LiZn2AlO4 [I-42m] by EV93 → electron effective mass 0.36 m₀
Cs₂Rb₃KAt₆ [Cm] by optB88-vdW → electron effective mass 0.28 m₀
ordered CuBS₀.₅Te₁.₅ [C2] by DFT (LDA) → electron effective mass 0.38 m₀
Sr2HgO2Cl2 [C2/m] by LAK → electron effective mass 0.59 m₀